When the reaction Ga-O + H2O → Ga-OH + H-O of one molecule with one Ga-O bond in amorphous phase of InGaZnO4 (final state for a typical Ga–O bond (1.84 Å), Ga coordinated by 4 O, leaving O coordinated by 2 Ga and 1 Zn, angles to the bond 118° and 122°) is calculated with r2SCAN+rVV10 (remark: a learned potential made the glass; other bonds change too; the attacked bond doesn't fully break), the distance from the attacked Ga to the leaving O is 1.96 Å, the distance from the attacked Ga to the molecule's O is 2.05 Å, the distance from the molecule's O to the transferred H is 3.78 Å and the distance from the leaving O to the transferred H is 1.00 Å.